Simulation summary

We ran a collision-limit estimate on ωB97M(2)//PBE0-D3(BJ) on the gas-phase reaction [ZnI2]2 → 2 ZnI2 (remark: not checked against measurements) and found that its log10 of an upper bound on the high-pressure rate constant in s⁻¹ (200 °C) is 8.1, its log10 of an upper bound on the high-pressure rate constant in s⁻¹ (300 °C) is 9.6 and its log10 of an upper bound on the high-pressure rate constant in s⁻¹ (400 °C) is 10.6.
When the gas-phase reaction Si(NMe2)3(StBu) → Si(NMe2)3 + StBu is calculated with a collision-limit estimate on r2SCAN-D4//PBE0-D3(BJ) (remark: not checked against measurements), the log10 of an upper bound on the high-pressure rate constant in s⁻¹ (200 °C) is -17.7, the log10 of an upper bound on the high-pressure rate constant in s⁻¹ (300 °C) is -11.0 and the log10 of an upper bound on the high-pressure rate constant in s⁻¹ (400 °C) is -6.2.